Computed values

Formula & Space group & Case & Method & Result & experiment \\
\hline
magnesium copper silver antimonide (Mg$_{8}$CuAg$_{7}$Sb$_{8}$) & C2, #5 & temperature: 300 & Boltzmann equation in r2SCAN+rVV10 & BTE-calculated mean phonon thermal conductivity κ$_{ph}$ at room temperature using the r²SCAN functional 0.59 W m⁻¹ K⁻¹; minimum over directions of the lattice thermal conductivity κ$_{l}$ at room temperature from r2SCAN Boltzmann transport 0.56 W m⁻¹ K⁻¹; κ$_{L}$ anisotropy (max/min) at room temperature from the r²SCAN phonon BTE 1.14; mean phonon Γ/ω (r2SCAN+vdW, 300 K) 5.7 %; relative coherence contribution to the lattice thermal conductivity at room temperature (dispersion-corrected r2SCAN) 39 % & - \\
NaLaAl4Si4 & P-3m1 & - & PBEsol & B$_{0}$ 53 GPa & - \\
L12 Cu3Au & Pm-3m & - & r2SCAN & ΔE$_{f}$ -0.04 eV atom⁻¹ & formation enthalpy -0.0694 eV/atom (L12) \\
tungsten molybdenum oxide (WMoO$_{6}$) & P4/nmm, #129 & - & r2SCAN+U & ΔE$_{f}$ -2.03 eV atom⁻¹ & - \\